DFT results

Measurements on MnSi (P213) find a band gap of 0 eV (a metal, no gap). Calculations on B20 MnSi in P213 (on the r2SCAN structure) with r²SCAN with its own U and V (remark: with U alone) yield a calculated Eg of 0.00 eV.